Calculated properties

- monoclinic ZrO2 (#14), N interstitial, charge -2, spin 1/2, about C1 symmetry, nucleus: Zr with 7 O at 2.08 to 2.40 Å and 1 N at 2.12 Å, 2.12 Å from the atom with the most spin: PBEsol on HSE06 geometries (remark: this charge is never the stable one; the isotropic part is numerically unsure by about 3 MHz; the isotropic part lacks core polarization) ⁹¹Zr Fermi contact term A_iso 11.7 MHz
- ordered Hf0.5Zr0.5O2 (#7), H interstitial next to a C-on-O substitution, polar orthorhombic phase, Hf and Zr in alternate (001) planes, charge 0, spin 1/2, on the O site with 2 Hf and 1 Zr at a mean 2.11 Å, about C1 symmetry, nucleus: Zr with 6 O at 2.05 to 2.29 Å and 1 C at 2.30 Å, 2.3 Å from the atom with the most spin: PBEsol on HSE06 geometries (remark: this charge is never the stable one; the isotropic part is numerically unsure by about 3 MHz; the isotropic part lacks core polarization) ⁹¹Zr Fermi contact term A_iso -49.0 MHz